Computed values

Calculations on B2 on Rh(111) with rev-vdW-DF2 yield a smallest bond length between B of the adsorbate and Rh of the surface of 1.96 Å and a B–B bond length in the adsorbate of 1.70 Å.